DFT results

According to transition-state theory on r2SCAN+rVV10, the reaction CF3COOH → O2CCF3* + H* (opening one of the surface's Si-O bonds) on a-SiO2 slab with 4.1 surface OH per nm² (at a gas pressure of 10 Pa, in a 1.45 nm² simulation cell) (remark: this method missed its lab check on sticking probabilities; a lower path may exist; one patch of a glass that a learned potential made; the product can fall back, so it assumes a further step that takes 1 s; the slab has a lower form; with estimated vibrations) has a log10(r_net / s⁻¹) per site at 150 °C, competing reactions neglected of -7.9, a log10(r_net / s⁻¹) per site at 250 °C, competing reactions neglected of -9.0, a log10(r_net / s⁻¹) per site at 350 °C, competing reactions neglected of -10.0 and a log10(r_net / s⁻¹) per site at 450 °C, competing reactions neglected of -10.7.